First-principles data

Compound & Space group & Case & Method & Remark & Result \\
\hline
BaCaSb & I4/mmm & - & r2SCAN+SOC & - & volume 37.8 Å3/atom \\
Si2Se3S & Fmm2 & - & HISS & doubtful: it relaxed to a cell whose proportions differ from the given one's by over 8% & volume 21.5 Å3/atom \\
CuPt & P4/mmm & - & HSE06 & - & lowest optical phonon frequency at Γ (imaginary shown as negative) 157.4 cm⁻¹ \\
ordered Ta$_{1.5}$Nb$_{0.5}$N & No. 156 & - & HSEsol+SOC & - & average DOS within approximately ±0.2 eV of the Fermi level 0.331 states/eV per atom \\
SnHgAu$_2$Te$_4$ & No. 121 & - & PET-MAD-S 1.6 (machine-learned potential) & - & volume 33.4 Å3/atom \\
γ-TiAl & P4/mmm & -2% uniaxial strain along [001] & LDA & without LO-TO splitting & highest phonon wavenumber at q = 0 (without LO–TO splitting) 326 cm⁻¹ \\
Mo$_2$TiSe$_6$ & No. 156 & -1% equibiaxial strain in (0001) & HSE06+D3(BJ) & - & calculated electronic band gap 0.00 eV \\
YZrInAl & P4mm & - & LDA & - & volume 21.5 Å3/atom \\
InAlP2 & P-4m2 & at 2 GPa & BLYP & - & lowest optical phonon frequency at Γ (imaginary shown as negative) 60.89 cm⁻¹ \\
AlB3N3P & R3m & - & r2SCAN & - & lowest optical phonon frequency at Γ (imaginary shown as negative) 151.1 cm⁻¹ \\
Au$_2$SrGeS$_2$Se$_2$ & No. 5 & - & PBEsol & doubtful & one-third of the trace of the high-frequency dielectric tensor 7.836; n$_{avg}$ (long-wavelength limit, mean over directions) 2.799 \\
AgAl5 & Pmmm & - & r2SCAN & - & cell parameter a 2.834 angstrom; unit-cell edge length b 4.029 angstrom; unit-cell edge length c 8.522 angstrom; D$_{calc}$ 4.143 g/cm³; average nearest-neighbor distance 2.805 angstrom \\
Hg$_3$MgS$_2$Te$_2$ & No. 160 & +1% equibiaxial strain in (0001) & HSE06 & - & E$_{strain}$ 1.501 meV atom⁻¹; average in-plane stress (σ$_{xx}$ + σ$_{yy}$)/2 (tensile > 0) 0.781 GPa \\
SnCsP & No. 160 & - & r2SCAN+D3(BJ) & doubtful: it includes the strain energy of another functional's geometry & E$_f$ -0.44 eV/atom \\
ordered CaTe$_{0.25}$Se$_{0.75}$ & No. 221 & - & PET-OMat-S (machine-learned potential) & - & E$_f$ -1.90 eV/atom \\
Be$_2$Si$_2$P$_3$Sb & No. 5 & - & r2SCAN & without LO-TO splitting & highest phonon wavenumber at q = 0 (without LO–TO splitting) 572 cm⁻¹ \\